Computed values

We ran r2SCAN on a Ga atom (bonded to 5 O; 3.90 Å from the defect) at an O vacancy (charge 0; the missing O was bonded to 3 In; nearest metals In at 1.7 Å, In at 2.0 Å, In at 2.2 Å, In at 3.2 Å and In at 3.3 Å) in amorphous InGaO_x (In/Ga = 2/1) (remark: not checked against measurements; a learned potential made the glass; with the core hole its sign may differ) and found that its initial-state Ga 1s binding-energy shift (relative to its element's mean in the defect-free film) is 0.13 eV and its initial-state Ga 1s binding-energy shift (relative to the same atom without the defect) is 0.10 eV. We ran r2SCAN molecular dynamics on one impact of a neutral 25 eV O atom on rearranged amorphous Si3N4 with NH2 and NH groups (incident along the normal, on a line that passes 1.12 Å from N 4.2 Å below the top and 0.41 Å from Si 5.2 Å below the top, slab at 0 K) (remark: one trajectory, not a mean; a learned potential made the glass) and found that its kinetic energy of the atoms that stay (at the run's end, after 273 fs) is 6.03 eV, its gain in potential energy (at the run's end, after 273 fs) is 5.74 eV and its energy carried off by the damping that stands for the surrounding solid (at the run's end, after 273 fs) is 13.49 eV. We ran HSE06 on oxygen vacancy near the HfO2/Ge(001) interface (2.4 Å into the amorphous HfO2 from interface 1, the upper (001) face of Ge against HfO2, at a site bonded to 3 Hf, Fermi level at the VBM of Ge, against O2 molecules) (remark: one site in one model; a lower structure may be missing; not checked against measurements) and found that its formation energy (charge +2) is 2.16 eV. We ran HISS on trivalent Si center back-bonded to two Si atoms and one O atom near the Si(001)/HfO2 interface (0.6 Å into the Si from interface 2, the lower (001) face of Si against HfO2, total charge 0, reaction: Si• + HF → Si-F + H) (remark: one path at one site in one model; not checked against measurements) and found that its reaction energy from separated reactants to separated products is -0.34 eV. We ran HSE06 on r2SCAN geometries on an O atom (bonded to 3 Ga; to 4 Ga without the defect; 2.30 Å from the defect) at an O vacancy holding one H (charge -1; as H on metal; the missing O was bonded to 2 Ga and 2 Zn; nearest metals Zn at 1.6 Å, Ga at 1.8 Å, Ga at 2.1 Å, Zn at 2.2 Å and Ga at 3.2 Å) in amorphous GaZnO_x (Ga/Zn = 5/1) (remark: such values missed their lab check; a learned potential made the glass; metals trap two of the electrons) and found that its quadrupole coupling C_Q of ¹⁷O is 4.51 MHz. When solid Ir(C5Me5)(cod) (molecular crystal, space group P21/c, 4 formula units per primitive cell, hypothetical packing copied from the Co analogue) is calculated with rev-vdW-DF2 (remark: this method missed its lab check on differences between like compounds; probably too high, as the crystal has no thermal expansion or disorder), the sublimation entropy at 298 K and 1 bar is 220 J/(mol K). We ran optB88-vdW//rev-vdW-DF2 on H2 adsorbed on (110)-oriented, Al/Rh-terminated RhAl after prior adsorption of 3.0 N(CH3)2 per nm² (1.01 nm² cell) (remark: the same calculation in rev-vdW-DF2 missed its lab check on clean surfaces; it may split as it lands) and found that its adsorption energy (negative if bound) is -0.20 eV and its change in adsorption energy from the clean surface (positive if weaker) is 0.21 eV. When the reaction CN* → C* + N* on Al/Co-terminated CoAl(110) precovered with 6.6 Al(CH3) per nm² (0.91 nm² cell) is calculated with optB88-vdW//rev-vdW-DF2 (remark: not checked against measurements; the program warned about an electronic state), the reaction energy (each species adsorbed separately) is 0.67 eV. When an N atom (bonded to 4 Ga at 1.91 to 1.96 Å; 3.2 Å from the defect's centre; 1.6 Å into the GaN from the interface at the Ga face (0001) of GaN) at an N vacancy with added O (charge +1; 1.6 Å into the GaN from the interface at the Ga face (0001) of GaN) in a stack of pseudomorphic Al0.25Ga0.75N on GaN(0001) is calculated with PBEsol ΔSCF on HSE06 geometries (remark: atoms' shifts narrowly missed their lab check; one small model of the interface; the alloy is an ordered stand-in), the core-level N 1s binding-energy shift (relative to the mean line inside the GaN without the defect) is 0.48 eV, the initial-state part of the N 1s shift (relative to the mean line inside the GaN without the defect) is 0.47 eV and the final-state (screening) part of the N 1s shift (relative to the mean line inside the GaN without the defect) is 0.01 eV. We ran HSE06 on r2SCAN geometries on an In atom (bonded to 4 O and 1 H; to 5 O without the defect; 1.88 Å from the defect) at an O vacancy holding one H (charge -1; as H on metal; the missing O was bonded to 2 In and 1 Ga; nearest metals Ga at 1.6 Å, In at 1.7 Å, In at 2.4 Å, Zn at 3.3 Å and Zn at 3.7 Å) in non-crystalline In–Ga–Zn oxide with [In]:[Ga]:[Zn] = 5:1:6 (remark: such values missed their lab check, which had only other elements; a learned potential made the glass; it may ionize in a larger cell; metals trap two of the electrons, and in HSE06 such forms are almost never as stable as charge +1) and found that its quadrupole coupling C_Q of ¹¹⁵In is 264 MHz. We ran harmonic transition-state theory on rev-vdW-DF2 on the reaction Ti(N(CH3)2)2Cl2* → Ti(N(CH3)2)2Cl* + Cl* on Al-terminated γ-TiAl(110) precovered with 3.7 N(CH3)2 per nm² (1.37 nm² cell) (remark: this method missed its lab check on clean surfaces' barriers; the program warned about an electronic state; the layer rearranges into a higher form than its reference, and a lower one may exist; may be too fast, as any rise to the separated fragments isn't counted) and found that its log10 of the forward rate constant in s⁻¹ (200 °C) is -6.3, its log10 of the forward rate constant in s⁻¹ (300 °C) is -3.7, its log10 of the forward rate constant in s⁻¹ (400 °C) is -1.9 and its log10 of the reaction probability per collision from the gas (300 °C, if the layer doesn't block it) is -16.8. When the gas-phase ion-pair formation e⁻ + Cr(CO)4(NCMe) → Cr(CO)4⁻ + MeCN⁺ + e⁻ (NCMe: acetonitrile) is calculated with ωB97M-V//ωB97X-D3(BJ) (remark: not checked against measurements), the thermochemical threshold energy at 0 K is 11.65 eV.